Simulation summary

Compound  Symmetry  Theory  Result
MgCr2Te4  Fd-3m, #227  HSE06  calculated lowest direct bandgap 1.32 eV; calculated electronic band gap E_g with SOC included 0.32 eV
SrV(AsO4)2  C2/m, #12  r2SCAN+U  net magnetic moment μ 0.00 μ_B/atom
CrMn4Ru  C2, #5  r2SCAN  density of electronic states at ε_F 0.64 per eV per atom
Ba(H2PO2)2  Ccce  r2SCAN+rVV10  number of electrons in occupied 5p states per Ba atom 5.9; mean energy of the filled barium 5p states measured from the valence band edge -9.84 eV; number of electrons in occupied 1s states per H atom 1.1; mean energy of the filled hydrogen 1s states measured from the valence band edge -3.98 eV; number of electrons in occupied 3p states per P atom 1.9; mean energy of the filled phosphorus 3p states measured from the valence band edge -4.86 eV